DFT (r2SCAN) predicts that orthorhombic EuBi₂S₄ (space group Pnma, orthorhombic) has a rms displacement along one axis at 0 K (Eu) of 0.041 Å, a rms displacement along one axis at 0 K (Bi) of 0.038 Å and a rms displacement along one axis at 0 K (S) of 0.056 Å.
DFT (r2SCAN) predicts that paolovite (Pd₂Sn) (at a temperature of 300 K) (remark: metallic, and in good metals electrons carry most of the heat; the lattice part leaves out scattering by electrons, so may be too high) has an electronic thermal conductivity by Wiedemann Franz at 300 K of 38 W/(m K), a lattice thermal conductivity (a) of 0.84 W/(m K), a lattice thermal conductivity (b) of 1.1 W/(m K) and a lattice thermal conductivity (c) of 1.1 W/(m K).